Q: What does r²SCAN give for Li5SbS in P4/mmm?
A: The average Bader charge of Li is 0.87 e, the average Bader charge of Sb is -2.51 e and the average Bader charge of S is -1.83 e.

Task: estimate the r2SCAN shifted to the HSE06 gap result for Fr3(HSeO4)(SeO4) in Cm.
Answer: n(0) 1.65, electronic dielectric constant 2.73, index of refraction n for 589 nm light 1.67, long-wavelength birefringence 0.041, Δn(589 nm) 0.043 and Abbe no. 58

Q: What does r²SCAN give for SrPd2Au4 in I4/mmm?
A: The electronic density of states at the Fermi level N(EF) is 0.33 per eV per atom.

Task: estimate the r²SCAN result for Bi2Rh2VY in Pmn2_1.
Answer: enthalpy of formation -0.53 eV per atom

Task: estimate the r²SCAN result for RbBS3 in P21/c.
Answer: band-gap shift per unit pressure -4.8 meV/GPa, computed band gap volume deformation potential 0.08 eV, computed logarithmic volume derivative of the minimum direct bandgap -0.51 eV and bulk modulus −V(∂P/∂V) 16.9 GPa

Q: What does r2SCAN+rVV10 give for La2CuInSe4 in Cmcm?
A: The average Bader charge of La is 1.81 e, the average Bader charge of Cu is 0.33 e, the average Bader charge of In is 0.68 e and the average Bader charge of Se is -1.16 e.

Q: What does r2SCAN+rVV10 give for In4MgGeSe8 in R3m?
A: The interband transition threshold is 1.33 eV, the solar absorptance of an opaque sample is 71 %, the visible transmittance T_vis at a film thickness of 10 nm is 55 %, the hyperbolic bandwidth is 0.00 eV and the interband ε2 averaged over 800–2500 nm is 0.49.

Task: estimate the r2SCAN+U result for CrP4O12 in C2/c.
Answer: mean Bader atomic volume of chromium 7.0 Å3, mean Bader atomic volume of phosphorus 2.9 Å3 and mean Bader atomic volume of oxygen 16.1 Å3

Q: What does r²SCAN give for MoNb5 in P4/mmm (remark: metallic, and in good metals electrons carry most of the heat)?
A: The electron thermal conductivity ke at 300 K (WF law) is 43 W/(m·K), the Pugh's ductility index (B/G) is 5.03, the longitudinal sound velocity is 5.19 km s⁻¹, the S-wave velocity VS is 2.06 km s⁻¹, the Debye-averaged speed of sound is 2.33 km s⁻¹, the Debye temperature TD is 267 K and the minimum lattice thermal conductivity is 0.77 W/(m·K).

Q: What does r2SCAN+rVV10 give for C3H8NaO6P in P2_1/c?
A: The bulk modulus is 23 GPa.

Q: What does r²SCAN give for Be2BaAs2 in I4/mmm?
A: The me* in the ab plane is 0.35 m_e and the electron effective mass along c is 2.8 m_e.

Q: What does r²SCAN give for CuSr2Si3 in Fmmm?
A: The real part ε1 of the complex permittivity for 633 nm light is 9.0 and the optical dielectric constant (imaginary part, 633 nm) is 12.